PBE0-D3(BJ)//ωB97X-D3(BJ) run on formation of the loosely bound complex NBr⁻ and a free Br atom by DEA to NBr2 in the gas phase (remark: not checked against measurements) finished: reaction threshold energy from thermochemistry at 0 K = 0.53 eV